First-principles data

| Crystal | Space group | System | Method | Remark | Result | experiment |
|---|---|---|---|---|---|---|
| HfPtSe$_{4}$ | C2/m | 2D slab, 2 layers | HSE06@PBE | - | calculated smallest valence-to-conduction band gap at the same k-point 1.314 eV | - |
| TaN | P63/mmc | (10-10) surface, 10.1 Å film | PBE | - | DOS within ~0.2 eV of E$_{F}$ 0.300 states/eV per atom | - |
| Ba$_{3}$Sr$_{2}$CdO$_{6}$ | Pmmm | - | PBEsol | - | cell volume per atom 18.3 Å³ per atom | - |
| Bi$_{2}$Te$_{3}$ | R$\bar{3}$m | 2D slab, 2 layers | r²SCAN+rVV10 | - | E$_{vac}$ − E$_{VBM}$ 5.28 eV | Bi2Te3 (R-3m): ionisation energy = 5.3 eV (photoemission threshold) |
| Sc$_{2}$In$_{2}$AlN$_{5}$ | R3m | Cd incorporated on the Al sublattice, 1 in 4 | PBEsol | - | energy of substitution 4.50 eV | - |
| ZrSSe | P3m1 | sheet, 5 layers | HSE06@PBE | doubtful: differences from other cells or methods may come from unequal k-meshes, smearings or other settings | calculated VBM–CBM gap 1.22 eV | ZrSSe (P-3m1): band gap = 1.46 eV (single crystal, n-type, approximate) |
| bcc In | - | (110) facet, 13.4 Å film | LDA (VWN) | doubtful: it includes the strain energy of another functional's geometry | surface energy σ 0.52 J/m2 | In (I4/mmm): mean surface energy = 0.63 J/m² (generally measured just below melting point) |
| Mg$_{5}$ZnO$_{6}$ | C2/m | - | PBE | - | calculated largest gap near E$_{F}$ 3.634 eV; calculated energy separation between the highest filled and lowest empty states 3.634 eV | - |
| Mo$_{2}$AsP | Pmc2$_{1}$ | (010) facet, 19.2 Å film | LDA | - | work function Φ 3.83 eV | - |
| Mg$_{4}$SnSiO$_{8}$ | F$\bar{4}$3m | - | r2SCAN | - | lattice parameter along the a axis 8.345 angstrom; ρ 4.252 g/cm^3; average distance from each atom to its closest neighbor 1.867 angstrom; average distance between Mg and its 6 nearest neighbours 2.085 angstrom | - |
| Li$_{2}$ZrTeO$_{6}$ | R3 | - | revPBE | - | calculated largest gap near E$_{F}$ 2.840 eV; calculated energy separation between the highest filled and lowest empty states 2.840 eV | band gap = 4.06 eV |
| Ga$_{4}$N$_{3}$Cl$_{3}$ | Cm | - | GLLB-SC | - | conduction-band effective mass 0.32 m₀ | - |
| ScNbGa$_{2}$Sb$_{2}$ | Amm2 | - | PBE | - | DOS within ~0.2 eV of E$_{F}$ 0.327 states/eV per atom | - |
| CrB-type CaSi | - | (001) facet, 5.8 Å film | PBE+rVV10L | - | work function Φ 3.56 eV | - |
| LuNiZnIn | F-43m | - | WC | - | DOS within ~0.2 eV of E$_{F}$ 0.466 states/eV per atom; avg. Fermi velocity v$_{F}$ 5.092 10⁵ m/s | - |
| CSi$_{3}$ | R3m | - | PBEsol | - | DOS within ~0.2 eV of E$_{F}$ 0.223 states/eV per atom; avg. Fermi velocity v$_{F}$ 8.080 10⁵ m/s | - |
| monoclinic LiBO$_{2}$ | - | (010) facet, 10.9 Å film | LAK | doubtful: it includes the strain energy of another functional's geometry | surface energy σ 0.78 J/m2 | - |
| TaNbC$_{2}$ | R$\bar{3}$m | neutral C monovacancy (next to 3 Nb and 3 Ta), 32-atom cell | PBE | - | DOS within ~0.4 eV of E$_{F}$ 0.360 states/eV per atom | - |
| bcc Fe | - | (111) facet, 12.2 Å film | PBE | - | calculated VBM–CBM gap 0.00 eV | bulk Fe (Im-3m): band gap = 0 eV (a metal, no gap) |
| Cd$_{3}$STe$_{2}$ | I$\bar{4}$m2 | - | PBE | - | cell volume per atom 32.7 Å³ per atom | - |
| PtNi$_{3}$ | C2/m | (100) facet, 8.5 Å film | PBEsol | - | work function Φ 5.30 eV | - |
| LaCuO$_{2}$ | - | thin (11$\bar{2}$0)-oriented layer, about 8 Å thick | PBEsol+D3(BJ) | - | E$_{vac}$ − E$_{VBM}$ 3.62 eV | - |
| alumotantite (AlTaO$_{4}$) | - | (010) facet, 5.6 Å film | AM05 | - | E$_{vac}$ − E$_{VBM}$ 7.39 eV | - |
| Sc$_{3}$AlN$_{4}$ | C2/m | (010) facet, 7.8 Å film | HSEsol | - | calculated smallest valence-to-conduction band gap at the same k-point 1.664 eV | - |